Calculated properties

parallel-plate capacitor of wurtzite-type Al₀.₆₇Sc₀.₃₃N(0001) with both W(110) plates grounded, 8 cation planes thick, ordered alloy with zigzag chains of the rarer cation, bcc W strained to fit the film, abrupt single-domain model, with 1/3 N removed for each outermost cation at its top interface, polarized away from the top interface by LDA on r2SCAN+rVV10 geometries (remark: not checked against measurements; includes any change in the interface's reconstruction) => energy change from the stoichiometric interface (relative to N2 at 0 K, uncorrected) 2.29 eV per N removed
CHOH on Ru(0001) with 1.9 preadsorbed MeCp ligands per nm², periodic surface cell of 1.59 square nanometres by optB88-vdW//rev-vdW-DF2 (remark: the same calculation in rev-vdW-DF2 missed its lab check on clean surfaces; an adsorbed state may be short-lived; the clean surface's cell may differ in width) => change in adsorption energy from the clean surface (positive if weaker) 0.05 eV